First-principles data

Calculations on the V_Hf^{×} defect (7-fold site) in Hf-Sn compound Hf5Sn4 (No. 193) (Hf-rich limit, 36-atom supercell) with DFT (PBEsol) yield a formation energy of 1.93 eV.
Calculations on a neutral Nb-on-Si antisite in NbSi2 (P3112) (27-atom cell, Si-rich) with r2SCAN meta-GGA yield a formation energy of 3.68 eV.
With DFT-LDA, we obtain for the V_Se^{×} defect in Bi3Se3O (No. 176) (relative to the pure elements, supercell of 28 atoms) (remark: doubtful: it includes the strain energy of another functional's geometry) a formation energy of 1.76 eV.
Calculations on the H_i^{×} defect in RbNaPtF6 (rubidium sodium platinum fluoride) (No. 149) (relative to the pure elements, supercell of 27 atoms) with SevenNet-0 (machine-learned potential) yield a formation energy of -0.79 eV.
With r2SCAN meta-GGA, we obtain for the V_As^{×} defect in Cs4Au2AsBi (No. 38) (relative to the pure elements, supercell of 32 atoms) a formation energy of 2.68 eV.
Calculations on the V_In^{×} defect in Ni6In2C (nickel indium carbide) (No. 225) (relative to the pure elements, supercell of 36 atoms) with HSE06 hybrid DFT (remark: doubtful: it includes the strain energy of another functional's geometry) yield a formation energy of 2.42 eV.
With r2SCAN meta-GGA, we obtain for the W_Nb^{×} defect in Nb-W compound Nb3W (No. 166) (Nb-rich limit, 32-atom supercell) a formation energy of -0.05 eV.
With MS-PBEl, we obtain for the V_In^{×} defect in Hf-Ti-In compound Hf3Ti2In3 (No. 193) (relative to the pure elements, supercell of 32 atoms) (remark: doubtful: it includes the strain energy of another functional's geometry) a formation energy of 3.08 eV.
With PET-OMat-S (machine-learned potential), we obtain for the V_As^{×} defect (site 3 of 4) in Ga2AlPAs2 (No. 156) (relative to the pure elements, supercell of 48 atoms) a formation energy of 3.59 eV.
With r2SCAN meta-GGA, we obtain for a neutral Sn-on-Ga antisite in Nb5GaSn2 (C2/c) (32-atom cell, from the pure elements) a formation energy of 1.01 eV.
Calculations on the V_Bi^{×} defect in Cu3BiO4 (copper bismuth oxide) (No. 223) (relative to the pure elements, supercell of 32 atoms) with r2SCAN meta-GGA yield a formation energy of 2.13 eV.
With HSE06 hybrid DFT, we obtain for the V_Ni^{×} defect in Y-Ir-Ni compound Y2IrNi3 (No. 166) (relative to the pure elements, supercell of 24 atoms) (remark: doubtful: it includes the strain energy of another functional's geometry) a formation energy of 1.91 eV.
With PET-OMAD-S (machine-learned potential), we obtain for the V_Ti^{×} defect (site 2 of 2) in Ti3NbGe8 (titanium niobium germanide) (No. 21) (relative to the pure elements, supercell of 24 atoms) a formation energy of 3.18 eV.
With MACE-MPA-0+D3(BJ) (machine-learned potential), we obtain for the V_K^{×} defect in KPbIrH6 (potassium lead iridium hydride) (No. 156) (relative to the pure elements, supercell of 72 atoms) a formation energy of 2.08 eV.
Calculations on the O_i^{×} defect in L12 CrNi3 (No. 221) (Cr-rich limit, 32-atom supercell) with HSE06 hybrid DFT (remark: doubtful: it includes the strain energy of another functional's geometry) yield a formation energy of 1.05 eV.
Calculations on a neutral Li-on-Ba antisite (site 1 of 2) in LiBa3Nb2O9 (P-3m1) (45-atom cell, from the pure elements) with optB86b-vdW (remark: doubtful: it includes the strain energy of another functional's geometry) yield a formation energy of 5.31 eV.
Calculations on a neutral N vacancy (site 4 of 4) in Sn3Ge2SiN8 (R3m) (56-atom cell, from the pure elements) with GAM (remark: doubtful: it includes the strain energy of another functional's geometry) yield a formation energy of 0.80 eV.
Calculations on a neutral Mn vacancy (site 2 of 2) in Mn2Fe2Co2GaAl (P-4m2) (32-atom cell, from the pure elements) with r2SCAN meta-GGA (remark: doubtful: it relaxed to a cell whose proportions differ from the given one's by over 8%) yield a formation energy of 0.38 eV.
With PBEsol+D3(BJ), we obtain for the Te_Cd^{×} defect (site 2 of 4) in Cd4Hg2S3Te3 (No. 1) (relative to the pure elements, supercell of 24 atoms) (remark: doubtful: it includes the strain energy of another functional's geometry) a formation energy of 2.15 eV.
Calculations on the V_Ga^{×} defect (site 4 of 5) in Ga5AlAs3Sb3 (No. 8) (relative to the pure elements, supercell of 36 atoms) with vdW-DF-cx (remark: doubtful: it includes the strain energy of another functional's geometry) yield a formation energy of 2.43 eV.
With r2SCAN+D3(BJ), we obtain for the V_Se^{×} defect (site 3 of 3) in Mo4S5Se3 (No. 156) (relative to the pure elements, supercell of 36 atoms) a formation energy of 2.84 eV.
Calculations on a neutral Ba-on-Sr antisite in BaSrBiAt (R3m) (28-atom cell, from the pure elements) with PET-MAD-S 1.6 (machine-learned potential) yield a formation energy of -0.26 eV.
Calculations on the In_Sc^{×} defect (site 4 of 4) in YSc4InN6 (yttrium scandium indium nitride) (No. 156) (relative to the pure elements, supercell of 36 atoms) with DFT (PBEsol) yield a formation energy of 4.62 eV.
Calculations on the V_Mo^{×} defect in Ta-Mo-Rh compound Ta2MoRh9 (No. 123) (relative to the pure elements, supercell of 48 atoms) with DFT (PBEsol) yield a formation energy of 2.53 eV.